1. beta-bismuth monoiodide, under uniaxial strain of +1.5% in the [100] direction: PBE+D3(BJ) longest distance from I to its first shell of neighbours 3.129 Å, mean transverse strain -0.499 %
2. LuNbP2I2 (space group Pm, #6), +3% isotropic strain within the (100) plane: PBE+D3(BJ) longest distance from I to its first shell of neighbours 3.139 Å, strain normal to the (100) plane -1.315 %
3. CsRbAg4I6 (space group Amm2), +1.2% uniaxial strain along [010]: PBEsol longest distance from I to its first shell of neighbours 2.922 Å, mean transverse strain -0.401 %
4. In2ClI (space group Amm2, #38), under uniaxial strain of -0.75% in the [010] direction: rev-vdW-DF2 longest distance from I to its first shell of neighbours 3.321 Å, mean transverse strain 0.301 %